According to r²SCAN, monoclinic Br2 Cl1 H1 K4 (space group P2/m) (+1.5% biaxial strain parallel to (001)) has a lowest zone-center optical phonon frequency (negative if imaginary) of 46.80 cm⁻¹, a mean electronic dielectric constant ε$_{∞}$ of 2.417 and a directionally averaged long-wavelength refractive index of 1.555.

According to LDA, SiGe5 (space group Imm2) has a lowest zone-center optical phonon frequency (negative if imaginary) of 82.93 cm⁻¹.

At the r²SCAN level, rhombohedral As1 Sb3 (space group R$\bar{3}$m) shows a lowest zone-center optical phonon frequency (negative if imaginary) of 48.75 cm⁻¹.

At the r2SCAN+D3(BJ) level, rhombohedral As1 Cd1 I1 Sr1 (space group R$\bar{3}$m) (-2% biaxial strain parallel to (0001)) shows a lowest zone-center optical phonon frequency (negative if imaginary) of 29.36 cm⁻¹.

At the PBEsol level, cubic In1 O6 Sr2 Ta1 (space group Fm$\bar{3}$m) shows a lowest zone-center optical phonon frequency (negative if imaginary) of -175.7 cm⁻¹.

According to PET-OMAD-S (machine-learned potential), monoclinic lead monosulfide (space group P2$_{1}$/m) (P = 1.5 GPa) has a lowest zone-center optical phonon frequency (negative if imaginary) of 33.92 cm⁻¹.

At the PET-OMat-S (machine-learned potential) level, hexagonal N3 Nb1 Ta2 (space group P$\bar{6}$2c) shows a lowest zone-center optical phonon frequency (negative if imaginary) of 156.0 cm⁻¹.

According to PET-OMat-S (machine-learned potential), tetragonal Ag1 Hf2 Pd3 (space group P4mm) (under uniaxial strain of +1% in the [001] direction) has a lowest zone-center optical phonon frequency (negative if imaginary) of 72.71 cm⁻¹.

According to PBEsol, tetragonal Hg3 Se1 Te2 (space group P$\bar{4}$m2) (remark: metallic, and in good metals electrons carry most of the heat; the lattice part leaves out scattering by electrons, so may be too high) has a lowest zone-center optical phonon frequency (negative if imaginary) of 16.17 cm⁻¹, a mean phonon thermal conductivity κ$_{ph}$ at a temperature of 300 K of 0.694 W m-1 K-1, a κ$_{L}$ (⊥ c, 300 K) of 0.752 W m-1 K-1, a lattice thermal conductivity κ$_{L}$ along c at 300 K of 0.577 W m-1 K-1 and a Tr(κ$_{L}$)/3 at 300 K with zero isotopic mass variance of 0.695 W m-1 K-1.

According to PET-MAD-S 1.6 (machine-learned potential), Bi2O2Se (space group I4/mmm) has a lowest zone-center optical phonon frequency (negative if imaginary) of 40.29 cm⁻¹.

At the r²SCAN level, cubic Al1 Co1 Sb1 (space group F$\bar{4}$3m) shows a lowest zone-center optical phonon frequency (negative if imaginary) of 224.2 cm⁻¹.

According to r²SCAN, orthorhombic Mg2 Se3 Sr1 (space group Immm) (constrained to the CaMg$_{2}$Se$_{3}$ lattice) has a lowest zone-center optical phonon frequency (negative if imaginary) of 58.88 cm⁻¹, a mean electronic dielectric constant ε$_{∞}$ of 5.616 and a directionally averaged long-wavelength refractive index of 2.370.

According to HSE06, cubic Cd1 Cu2 Zr1 (space group Fm$\bar{3}$m) (constrained to the ZrCu$_{2}$Ga lattice) has a lowest zone-center optical phonon frequency (negative if imaginary) of 159.7 cm⁻¹.

At the r²SCAN level, monoclinic Ag4 Sb1 Sn1 (space group C2/m) shows a lowest zone-center optical phonon frequency (negative if imaginary) of 33.29 cm⁻¹.

At the LDA level, Ti6In2O (space group P-3m1) shows a lowest zone-center optical phonon frequency (negative if imaginary) of 75.88 cm⁻¹.

According to HSE06, In2Al2PAs3 (space group P-4m2) (+2% biaxial strain in the (110) plane) has a lowest zone-center optical phonon frequency (negative if imaginary) of 60.69 cm⁻¹.